First-principles data

Formula  Space group  Theory  Theoretical min. direct gap [eV]  expt.
SbSe2Tl  P21/m, no. 11  HSE  1.23  SbSe2Tl (monoclinic, P21): band gap = 0.82 eV (single crystal)